DFT results

* monoclinic HfO$_2$ [P2$_1$/c], N interstitial, N↑ − N↓ equivalent to 0 μB at q = +1 and 1 μB at q = 0, higher-lying local minimum at q = 0: r2SCAN (remark: such energies were too low in their lab check) vertical photoionisation energy for electron release from charge state 0 4.23 eV